Task: estimate the HSE result for the Cu_Ba defect in BaCuScS3 in Cmcm.
Answer: transition level above valence band (0/-1) 0.03 eV and transition level below conduction band (0/-1) 1.74 eV

Task: estimate the r2SCAN with HSE06 band edges result for the H_i defect in BaAl4S7 in Pmn2_1.
Answer: transition level above valence band (+1/-1) 2.35 eV and transition level below conduction band (+1/-1) 1.80 eV

Task: estimate the HSE result for the Na_Cu defect in cuprite Cu2O (remark: shallow levels aren't counted).
Answer: only stable charge 0 e

Task: estimate the r2SCAN with HSE06 band edges result for MoFe2P12 in Pbcn.
Answer: p type limit above valence band -0.08 eV and n type limit below conduction band -1.18 eV

Task: estimate the r2SCAN+rVV10 with HSE06 band edges result for the H_i defect in CdInPSe in R3m.
Answer: transition level above valence band (+1/0) 1.35 eV and transition level below conduction band (+1/0) 0.01 eV

Task: estimate the r²SCAN result for the Mg_Al–Si_Al complex in θ-Al2O3 in C2/m.
Answer: lowest energy found relative to the nearest pair (charge 0, 4.31 Å apart) 0.22 eV

Q: What does r2SCAN with HSE06 band edges give for the V_Ir defect in IrPS in P2_13 (remark: further charges may be stable)?
A: The zero phonon line (hole capture at charge -1) is 1.45 eV, the relaxation energy (hole capture at charge -1) is 0.16 eV, the mean phonon energy (hole capture at charge -1) is 35 meV, the lower bound on the Huang Rhys factor (hole capture at charge -1) is 4.5, the classical barrier to nonradiative capture (hole capture at charge -1) is 2.68 eV and the emission peak if radiative (hole capture at charge -1) is 1.29 eV.

Q: What does r2SCAN+rVV10 give for a (11-20)-oriented surface of ordered Hg0.5Cd0.5Te0.5S0.5 in R3m (top layer HgCdTeS, then HgCdTeS)?
A: The surface energy is 0.3 J/m².

Task: estimate the r²SCAN result for a self-localized hole in Li2ScIO6 in R3.
Answer: trapping energy 0.80 eV, level above valence band 2.13 eV, distortion energy 1.33 eV and hopping barrier 0.33 eV

Task: estimate the HSE result for the Li_Cd defect in CdIn2GeAs4 in I-42m.
Answer: transition level above valence band (0/-1) 0.02 eV and transition level below conduction band (0/-1) 0.45 eV

Q: What does r²SCAN give for a statistically disordered mixed crystal of Zr0.75Mg0.25 in P6_3/mmc?
A: The volume is 23 Å³ per atom.

Q: What does r²SCAN give for a (101)-oriented surface of LaPt2Si2 in P4/nmm (top layer 2 La, then PtSi and, on the other side, top layer PtSi, then PtSi and PtSi)?
A: The mean surface energy is 1.45 J/m² and the mean tensile surface stress averaged over directions is 1.3 N/m.

Task: estimate the r²SCAN result for a (110)-oriented surface of rocksalt InAs in Fm-3m (top layer a half layer of InAs, then InAs).
Answer: tensile surface stress averaged over directions 0.3 N/m

Task: estimate the HSE result for the F_O–Nb_Hf complex in baddeleyite-type HfO2 (remark: some electrons of F_O–Nb_Hf(-3) may be the host's own).
Answer: binding energy (positive if they attract) (Fermi level at the conduction band's bottom) 0.58 eV

Q: What does HSE give for the H_i defect in KCdSb in P4/nmm?
A: The transition level above valence band (+1/0) is 0.36 eV and the transition level below conduction band (+1/0) is 0.01 eV.

Q: What does r2SCAN with HSE06 band edges give for the F_O defect in TaVO5 in P2_1/c (site 4e at 0.01 0.52 0.26) (remark: further charges may be stable)?
A: The zero phonon line (hole capture at charge 0) is 3.16 eV, the relaxation energy (hole capture at charge 0) is 0.82 eV, the mean phonon energy (hole capture at charge 0) is 101 meV, the lower bound on the Huang Rhys factor (hole capture at charge 0) is 8.1, the classical barrier to nonradiative capture (hole capture at charge 0) is 1.67 eV and the emission peak if radiative (hole capture at charge 0) is 2.34 eV.

Q: What does HSE give for the V_La defect in La3Mo4O16F in P-1 (site 2i at 0.11 0.16 0.24)?
A: The transition level above valence band (+2/+1) is 0.94 eV, the transition level below conduction band (+2/+1) is 4.15 eV, the transition level above valence band (+1/-3) is 2.15 eV and the transition level below conduction band (+1/-3) is 2.93 eV.

Task: estimate the r²SCAN result for a (110)-oriented surface of Y2Fe3Si5 in P4/mnc (top layer Fe, then YSi).
Answer: work function 3.9 eV

Q: What does r2SCAN with HSE06 band edges give for F on O's site in Bi6HfO8(PO4)2 in C2 (site 2b at 0 0.76 0.5, in the growth that favours it most)?
A: The formation energy with Fermi level in mid gap is -0.11 eV.

Q: What does r²SCAN give for the In–Y exchange defect in YInO3 in P6_3cm (charge: 0)?
A: The energy to exchange two nearby atoms is 1.07 eV.

Task: estimate the r²SCAN result for a statistically disordered mixed crystal of Zn0.375Mg0.625TiO3 in R-3.
Answer: mixing energy -0.9 meV/atom, interaction parameter -0.018 eV per shared site, density 4.39 g/cm³ and volume above Vegard's law 0.0 %

Q: What does r²SCAN give for an isolated Si solute atom in NiBi in Cmcm (remark: it replaces Bi)?
A: The heat of solution at saturation is 1.38 eV and the change of volume is -4.7 Å³ per solute atom.

Task: estimate the r²SCAN result for BaRuO4 in P21/c.
Answer: energy above hull 2 meV/atom, cohesive energy 5.09 eV/atom and density 4.85 g/cm³

Q: What does r2SCAN+rVV10 give for the (100) surface of Cs2Nb3O5Cl7 in C2/c (ending in Cs over 3 Cl, from the bulk band edges)?
A: The electron affinity is 3.9 eV.